DFT results

DyPd2Ga [Pnma]; GGA-PBE; bulk modulus: 109 GPa